DFT results

We ran r²SCAN+rVV10 on a vertical stack of 4 WS2 monolayers in the order AbA/CaC/AcA/CbC (sites lettered from the bottom, anions in capitals) and found that its fixed lattice constant (a = a_monolayer) is 3.173 Å.
When a parallel bilayer of MoS2 sliding from AbA BcB to AbA CaC stacking (at +1% biaxial strain, sites lettered from the bottom, anions in capitals) is calculated with rev-vdW-DF2 (remark: not checked against measurements), the strained lattice constant a (fixed at the isolated layer's value at this strain) is 3.195 Å, the Δ(V_vac,top − V_vac,bottom) is 133.5 mV, the switchable 2D sheet polarization (half the size of the change in dipole per area normal to the plane) is 0.591 pC/m, the second-order 2D elastic constant C11 of a single sheet is 128.1 N/m and the second-order 2D elastic constant C12 of a single sheet is 30.4 N/m.